InGaAs2 (space group Fd-3m) by r²SCAN -> electronic density of states near the Fermi level (within about 0.4 eV) 0.518 states/eV per atom, total-energy difference E − E(ordered P4/mmm) -29.07 meV per atom
Hf2Nb2WC5 (space group R3m) by PBEsol -> electronic density of states near the Fermi level (within about 0.4 eV) 0.292 states/eV per atom